A surface Ga atom (bonded to 3 O, and to C of the adsorbate; 1.1 Å below the adsorbate-free surface's top heavy atom) beside intact adsorbed C2H4 on amorphous InGaZnO4 with 6.9 OH per nm² (coverage 0.86 per nm²) was studied in HSE06 ΔSCF on r2SCAN+rVV10 geometries (remark: its lab check passed, but had no case like this; one small patch, and a learned potential made the glass; the surface is metastable, as it has a lower form; its calibration, in a metal, may not carry over; a bond of the surface opens), where its Ga 2p3/2 core-electron binding energy (CEBE) from the adsorbate-free substrate's vacuum level on a scale anchored to one measured line equals 1121.85 eV.